Calculated properties

## TiIn in P4/mmm
r²SCAN results
bulk modulus: 94 GPa

## Zn2Ni3SbO8 in R-3m
r²SCAN+U results
elastic constant C11: 265 GPa
elastic constant C12: 134 GPa
elastic constant C13: 112 GPa
elastic constant C33: 314 GPa
elastic constant C44: 69.7 GPa
elastic constant C14: 20.8 GPa